DFT results

| crystal | symmetry | case | theory | remark | result |
|---|---|---|---|---|---|
| Ru | No. 194 | step edge parallel to [1-210] (vicinal tilt toward (10-10)) between (10-11) terraces, vicinal surface: (20-21), unreconstructed, step height: one layer, terrace width: 8.5 Å, terrace termination: short d_12, edge termination: 2nd lowest PBEsol energy, min. CN: 6 (Ru) | DFT (PBEsol) | - | lowering of the step energy by relaxation (per period) 80 meV; number of missing neighbours per period (within 3.15 Å, beyond the terraces') 2.62; step period 2.69 Å; step height 2.04 Å |
| reaction Mo((CH3)3CN)2(N(CH3)2)2* → Mo(CH3C(CH2)(CH3)N)((CH3)3CN)(N(CH3)2)2* + H* on Mo(110) precovered with 24.0 B per nm² | - | 1.75 nm² surface supercell | optB88-vdW//rev-vdW-DF2 | the same calculation in rev-vdW-DF2 missed its lab check on clean surfaces' barriers; the search may have missed a lower arrangement of the layer | activation barrier from the adsorbed reactant 1.61 eV; energy of the transition state relative to the gas-phase reactant -2.49 eV |